DFT results

ordered Ba<sub>0.25</sub>Sr<sub>0.75</sub>Te (#221) by r2SCAN+rVV10 -> mean electron effective mass 0.37 electron masses
Ba3 Ca1 O9 U2 (#164) by r2SCAN+U -> mean electron effective mass 4.00 electron masses
Sr2ZnO2Cl2 (I4/mmm) by r2SCAN meta-GGA -> mean electron effective mass 0.42 electron masses
Ag1 C2 N2 Na1 (#15) by r2SCAN meta-GGA -> mean electron effective mass 0.66 electron masses
Bi1 Ca2 K2 P1 (#99) by r2SCAN+rVV10 -> mean electron effective mass 0.26 electron masses
LiCaPaS4 (Imma) by r2SCAN+rVV10 -> mean electron effective mass 7.30 electron masses
Ag3 As2 O8 (#1) by r2SCAN meta-GGA -> mean electron effective mass 4.10 electron masses
C10H7NO2 (P-1) by r2SCAN+rVV10 -> mean electron effective mass 5.90 electron masses